First-principles data

Calculations on Pb6S5Se [P-3m1] (-1.2% biaxial strain in the (0001) plane) with LDA (remark: doubtful: the gap is so narrow that the bands may be crossed or inverted) yield a calculated band gap of 0.1 eV.

With HSE06@PBE, we obtain for BaAl2ZrO6 [R32] a calculated band gap of 5.0 eV.